According to r2SCAN, Mn2Ge (space group P-62m) has an EFM − E_min (minimum over collinear and non-collinear orders) of 0.0 meV per magnetic atom.
According to LDA, Mn3As (space group Cmcm) has an EFM − E_min (minimum over collinear and non-collinear orders) of 223 meV per magnetic atom.